DFT results

According to HSE06 hybrid DFT, N on Si's site near the interface of pseudomorphic Si0.75Ge0.25 on Si(001) (depth 2.4 Å in Si0.75Ge0.25 from interface 1, 4 Si nearest neighbours) (remark: one site in one model; this method missed its lab check) has a Fermi level position above the Si0.75Ge0.25 VBM where the stable charge state changes between +1 and 0 of 0.16 eV, an Ec − E(+1/0), Si0.75Ge0.25 of 0.75 eV, an Et − Ev (+1/0), Si of 0.42 eV, a trap depth below the Si conduction band, +1/0 transition of 0.70 eV, a Fermi level position above the Si0.75Ge0.25 VBM where the stable charge state changes between 0 and -1 of 0.60 eV and an Ec − E(0/-1), Si0.75Ge0.25 of 0.32 eV. According to TASK, a Ge vacancy near the interface of HfO2/SiO2 on Si0.75Ge0.25(001) strained in-plane to Si (Si0.75Ge0.25 side of interface 4 (lower (001) face, against SiO2), 4.5 Å deep, coordinated by 1 Ge + 3 Si) (remark: one site in one model; a nearby site is lower; a lower state of another sort isn't counted; not converged with the cell's size; the same calculation in HSE06 missed its lab check) has a Fermi level position above the Si0.75Ge0.25 VBM where the stable charge state changes between 0 and -1 of 0.37 eV and a Fermi level position above the Si0.75Ge0.25 VBM where the stable charge state changes between -1 and -2 of 0.49 eV. At the r2SCAN meta-GGA level, a near-interfacial silicon vacancy in a SiO2/Si0.75Ge0.25 heterostructure ((110) orientation, Si0.75Ge0.25 strained in plane to match silicon) (distance into Si0.75Ge0.25 from interface 1: 4.7 Å, first coordination shell of 1 Ge and 3 Si) (remark: one site in one model; the same calculation in HSE06 missed its lab check) shows a Fermi level position above the Si0.75Ge0.25 VBM where the stable charge state changes between 0 and -1 of 0.39 eV.